First-principles data

LDA predicts that α-PbO2-type TiO2 with 2 Ca for Ti and 2 O vacancies in 8 formula units (most stable configuration found, fully relaxed cell) (remark: the same calculation in r2SCAN+rVV10 missed its lab check; the rutile cell is probably only metastable; the rutile cell is partly reconstructed; the α-PbO2-type cell is probably only metastable; the α-PbO2-type cell is partly reconstructed; these methods wrongly put other TiO2 phases below rutile; the α-PbO2-type cell's phonons weren't tested) has a total energy with respect to the rutile phase of -115.1 meV per formula unit.

r²SCAN gives N_i in an m-HfO2(010) stack between TiN(001) electrodes with 3.7 O/nm² in excess (separation of 1.7 Å from the electrode's top atomic plane facing interface 1, areal concentration 9.4×10¹³ cm⁻²) (remark: one site in one model) a Bader electron transfer from the defect to the electrode of -1.20, a nearest-neighbor distance of the N atom, to Ti of 1.87 Å and a charge state of the N atom by Bader charge partitioning of -1.36 e.